When the Ta-Ni-Pt compound TaNiPt [Pbcm] (temperature: 1600) is calculated with PET-MAD, by heating in classical dynamics, the temperature of its mean structure's first change of symmetry in dynamics under a universal potential is 150 K.